Simulation summary

With HSE06, we obtain for an orthorhombic PdGa$_3$(1 0 0) slab (Cmcm, #63) (d$_{slab}$ = 8.5 Å) a work function of 4.00 eV. With PBEsol, we obtain for an orthorhombic CoIn$_2$(0 1 0) slab (Fddd, #70) (d$_{slab}$ = 4.7 Å) a work function of 4.26 eV.